First-principles data

An isolated sheet of Ge2S3SeSn2 was studied in PBEsol (remark: doubtful: it includes the strain energy of another functional's geometry), where its mixing energy relative to isostructural SnGeSe2 and SnGeS2 sheets equals 14.51 meV per atom.